Calculations on Hf1 O4 Zr1 in P21/c, monoclinic with optB86b-vdW (remark: doubtful: it includes the strain energy of another functional's geometry) yield an energy relative to the Pmmn structure of 25.46 meV/atom.